When AlSr2SbO6 in I4/m is calculated with SCAN0, the theoretical band gap is 5.60 eV.
When GaIn4As4Sb in R3m is calculated with PBEsol, the lowest zone-centre optic mode frequency (negative when imaginary) is 27.06 cm⁻¹.
We ran r2SCAN on MoZrN in P4/nmm and found that its unit cell dimension a is 3.217 Å, its c-axis length is 7.805 Å, its ρ is 8.273 g/cm3 and its nearest-neighbor distance averaged over all atoms is 2.221 Å.
When SnSi7 in Cmm2 is calculated with r2SCANh, the theoretical band gap is 0.70 eV.